First-principles data

The reaction toluidine → C7H8N* + H* (by N-H scission, opening one of the surface's Si-N bonds; toluidine = p-toluidine) on a-Si3N4 with an areal density of 4.3 per nm² for NH2 and 4.3 per nm² for NH (simulation cell cross-section 1.16 nm²) was studied in r2SCAN+rVV10 (remark: its edge-sharing tetrahedra may be unusually reactive; one patch of a glass that a learned potential made; the slab has a lower form), where its product-state length of the newly formed H–N bond equals 1.01 Å and its product-state length of the newly formed N–Si bond equals 1.74 Å.